crystal  space group  functional  result
SrSF  Cmce  DFT (r2SCAN)  u$_{rms}$(Sr) along a at 298 K 0.094 Å; Sr rms displacement from equilibrium along b, ⟨u_b²⟩^(1/2), at 298 K 0.092 Å; Sr c-axis RMS displacement at 298 K 0.092 Å; u$_{rms}$(S) along a at 298 K 0.108 Å; S rms displacement from equilibrium along b, ⟨u_b²⟩^(1/2), at 298 K 0.101 Å; S c-axis RMS displacement at 298 K 0.101 Å
Be1 Mg1 O2  Pna2$_{1}$  DFT (r2SCAN)  u$_{rms}$(O) along a at 298 K 0.071 Å; O rms displacement from equilibrium along b, ⟨u_b²⟩^(1/2), at 298 K 0.068 Å; O c-axis RMS displacement at 298 K 0.071 Å
CsSnSe2S  P-1  r2SCAN+rVV10  u$_{rms}$(Cs) along a at 298 K 0.152 Å; Cs rms displacement from equilibrium along b, ⟨u_b²⟩^(1/2), at 298 K 0.200 Å; Cs c-axis RMS displacement at 298 K 0.180 Å; u$_{rms}$(Sn) along a at 298 K 0.107 Å; Sn rms displacement from equilibrium along b, ⟨u_b²⟩^(1/2), at 298 K 0.120 Å; Sn c-axis RMS displacement at 298 K 0.160 Å
Bi2 Cl1 O4 Tm1  P4/mmm  DFT (r2SCAN)  Tm c-axis RMS displacement at 298 K 0.086 Å; root mean square atomic displacement (Tm, ⊥ c, 298 K) 0.069 Å; Bi c-axis RMS displacement at 298 K 0.075 Å; root mean square atomic displacement (Bi, ⊥ c, 298 K) 0.072 Å; O c-axis RMS displacement at 298 K 0.093 Å; root mean square atomic displacement (O, ⊥ c, 298 K) 0.078 Å
Be1 Ge2 N4 Zn1  I$\bar{4}$  DFT (r2SCAN)  Zn c-axis RMS displacement at 298 K 0.067 Å; root mean square atomic displacement (Zn, ⊥ c, 298 K) 0.063 Å; Be c-axis RMS displacement at 298 K 0.071 Å; root mean square atomic displacement (Be, ⊥ c, 298 K) 0.071 Å; Ge c-axis RMS displacement at 298 K 0.052 Å; root mean square atomic displacement (Ge, ⊥ c, 298 K) 0.053 Å
Al1 Ge1 O5 Y1  Pbam  DFT (r2SCAN)  u$_{rms}$(Ge) along a at 298 K 0.051 Å; Ge rms displacement from equilibrium along b, ⟨u_b²⟩^(1/2), at 298 K 0.052 Å; Ge c-axis RMS displacement at 298 K 0.052 Å; u$_{rms}$(O) along a at 298 K 0.072 Å; O rms displacement from equilibrium along b, ⟨u_b²⟩^(1/2), at 298 K 0.069 Å; O c-axis RMS displacement at 298 K 0.062 Å
Co1 Cu1 Ge1 S4  Imma  DFT (r2SCAN)  u$_{rms}$(Ge) along a at 298 K 0.081 Å; Ge rms displacement from equilibrium along b, ⟨u_b²⟩^(1/2), at 298 K 0.072 Å; Ge c-axis RMS displacement at 298 K 0.070 Å; u$_{rms}$(S) along a at 298 K 0.070 Å; S rms displacement from equilibrium along b, ⟨u_b²⟩^(1/2), at 298 K 0.072 Å; S c-axis RMS displacement at 298 K 0.069 Å
francisite-type YCu$_{3}$O$_{2}$(SeO$_{3}$)$_{2}$Cl  -  DFT (r2SCAN)  u$_{rms}$(Y) along a at 298 K 0.077 Å; Y rms displacement from equilibrium along b, ⟨u_b²⟩^(1/2), at 298 K 0.076 Å; Y c-axis RMS displacement at 298 K 0.078 Å; u$_{rms}$(Cu) along a at 298 K 0.114 Å; Cu rms displacement from equilibrium along b, ⟨u_b²⟩^(1/2), at 298 K 0.109 Å; Cu c-axis RMS displacement at 298 K 0.088 Å
Co1 S5 U2  C2/c  DFT (r2SCAN)  u$_{rms}$(Co) along a at 298 K 0.106 Å; Co rms displacement from equilibrium along b, ⟨u_b²⟩^(1/2), at 298 K 0.106 Å; Co c-axis RMS displacement at 298 K 0.129 Å; u$_{rms}$(U) along a at 298 K 0.088 Å; U rms displacement from equilibrium along b, ⟨u_b²⟩^(1/2), at 298 K 0.093 Å; U c-axis RMS displacement at 298 K 0.076 Å
SrCaPb  Pnma  DFT (r2SCAN)  u$_{rms}$(Sr) along a at 298 K 0.121 Å; Sr rms displacement from equilibrium along b, ⟨u_b²⟩^(1/2), at 298 K 0.132 Å; Sr c-axis RMS displacement at 298 K 0.125 Å; u$_{rms}$(Ca) along a at 298 K 0.127 Å; Ca rms displacement from equilibrium along b, ⟨u_b²⟩^(1/2), at 298 K 0.111 Å; Ca c-axis RMS displacement at 298 K 0.113 Å
Al1 Co2 Nb2 Sb1  I$\bar{4}$2d  DFT (r2SCAN)  Nb c-axis RMS displacement at 298 K 0.058 Å; root mean square atomic displacement (Nb, ⊥ c, 298 K) 0.058 Å; Co c-axis RMS displacement at 298 K 0.060 Å; root mean square atomic displacement (Co, ⊥ c, 298 K) 0.059 Å; Al c-axis RMS displacement at 298 K 0.066 Å; root mean square atomic displacement (Al, ⊥ c, 298 K) 0.069 Å
Sr4BiPO  I4mm  r2SCAN+rVV10  O c-axis RMS displacement at 298 K 0.113 Å; root mean square atomic displacement (O, ⊥ c, 298 K) 0.085 Å
Ag3 S1 Se3 Ta1  R3m  r2SCAN+rVV10  S c-axis RMS displacement at 298 K 0.125 Å; root mean square atomic displacement (S, ⊥ c, 298 K) 0.161 Å
Ga-1212 (Sr$_{2}$YCu$_{2}$GaO$_{7}$)  -  DFT (r2SCAN)  u$_{rms}$(O) along a at 298 K 0.093 Å; O rms displacement from equilibrium along b, ⟨u_b²⟩^(1/2), at 298 K 0.089 Å; O c-axis RMS displacement at 298 K 0.087 Å
As4 Hf3 Ni1 Pd3  Pm  DFT (r2SCAN)  u$_{rms}$(Hf) along a at 298 K 0.070 Å; Hf rms displacement from equilibrium along b, ⟨u_b²⟩^(1/2), at 298 K 0.070 Å; Hf c-axis RMS displacement at 298 K 0.069 Å; u$_{rms}$(Ni) along a at 298 K 0.098 Å; Ni rms displacement from equilibrium along b, ⟨u_b²⟩^(1/2), at 298 K 0.085 Å; Ni c-axis RMS displacement at 298 K 0.086 Å
Co1 Lu2 O14 S2 Te2  P$\bar{1}$  r2SCAN+U  u$_{rms}$(O) along a at 298 K 0.109 Å; O rms displacement from equilibrium along b, ⟨u_b²⟩^(1/2), at 298 K 0.113 Å; O c-axis RMS displacement at 298 K 0.112 Å
Ca6 Mo1 O8  I4/mmm  r2SCAN+U  Ca c-axis RMS displacement at 298 K 0.075 Å; root mean square atomic displacement (Ca, ⊥ c, 298 K) 0.074 Å; Mo c-axis RMS displacement at 298 K 0.056 Å; root mean square atomic displacement (Mo, ⊥ c, 298 K) 0.057 Å; O c-axis RMS displacement at 298 K 0.076 Å; root mean square atomic displacement (O, ⊥ c, 298 K) 0.074 Å
Ba3 O9 V1 Zr2  C2/m  r2SCAN+U  u$_{rms}$(V) along a at 298 K 0.059 Å; V rms displacement from equilibrium along b, ⟨u_b²⟩^(1/2), at 298 K 0.061 Å; V c-axis RMS displacement at 298 K 0.061 Å; u$_{rms}$(O) along a at 298 K 0.085 Å; O rms displacement from equilibrium along b, ⟨u_b²⟩^(1/2), at 298 K 0.084 Å; O c-axis RMS displacement at 298 K 0.084 Å
calcium pyroniobate  P$\bar{1}$  DFT (r2SCAN)  u$_{rms}$(Ca) along a at 298 K 0.093 Å; Ca rms displacement from equilibrium along b, ⟨u_b²⟩^(1/2), at 298 K 0.095 Å; Ca c-axis RMS displacement at 298 K 0.091 Å; u$_{rms}$(Nb) along a at 298 K 0.076 Å; Nb rms displacement from equilibrium along b, ⟨u_b²⟩^(1/2), at 298 K 0.078 Å; Nb c-axis RMS displacement at 298 K 0.077 Å
Hf1 O6 Ta1 V1  P4$_{2}$nm  r2SCAN+U  Hf c-axis RMS displacement at 298 K 0.056 Å; root mean square atomic displacement (Hf, ⊥ c, 298 K) 0.067 Å; Ta c-axis RMS displacement at 298 K 0.055 Å; root mean square atomic displacement (Ta, ⊥ c, 298 K) 0.062 Å; V c-axis RMS displacement at 298 K 0.054 Å; root mean square atomic displacement (V, ⊥ c, 298 K) 0.063 Å
Ca1 Co1 O8 P2 Sr1  P$\bar{1}$  r2SCAN+U  u$_{rms}$(Sr) along a at 298 K 0.109 Å; Sr rms displacement from equilibrium along b, ⟨u_b²⟩^(1/2), at 298 K 0.097 Å; Sr c-axis RMS displacement at 298 K 0.089 Å; u$_{rms}$(Ca) along a at 298 K 0.099 Å; Ca rms displacement from equilibrium along b, ⟨u_b²⟩^(1/2), at 298 K 0.083 Å; Ca c-axis RMS displacement at 298 K 0.083 Å
β1-NiZn  P4/mmm  DFT (r2SCAN)  Ni c-axis RMS displacement at 298 K 0.081 Å; root mean square atomic displacement (Ni, ⊥ c, 298 K) 0.077 Å; Zn c-axis RMS displacement at 298 K 0.081 Å; root mean square atomic displacement (Zn, ⊥ c, 298 K) 0.074 Å
Ga2 Sb4 Sr3  C2/c  r2SCAN+rVV10  u$_{rms}$(Sb) along a at 298 K 0.107 Å; Sb rms displacement from equilibrium along b, ⟨u_b²⟩^(1/2), at 298 K 0.098 Å; Sb c-axis RMS displacement at 298 K 0.120 Å
TiO(IO3)2  Cmc21  r2SCAN+rVV10  u$_{rms}$(Ti) along a at 298 K 0.076 Å; Ti rms displacement from equilibrium along b, ⟨u_b²⟩^(1/2), at 298 K 0.086 Å; Ti c-axis RMS displacement at 298 K 0.063 Å; u$_{rms}$(I) along a at 298 K 0.087 Å; I rms displacement from equilibrium along b, ⟨u_b²⟩^(1/2), at 298 K 0.103 Å; I c-axis RMS displacement at 298 K 0.075 Å